Computed values

1. ZnIrMnTi, (110) thin film, about 8 Å thick: DFT (PBEsol) cell length a 4.233 Å, length of lattice vector b 5.986 Å, average nearest-neighbor distance ⟨d_NN⟩ 2.492 Å, geometric thickness (center to center of the outermost atoms) 7.104 Å
2. Hf5TaC6, (010) film, about 15 Å thick ({110} on the underlying cubic axes): DFT (PBEsol) cell length a 5.601 Å, length of lattice vector b 5.604 Å, average nearest-neighbor distance ⟨d_NN⟩ 2.222 Å, geometric thickness (center to center of the outermost atoms) 12.75 Å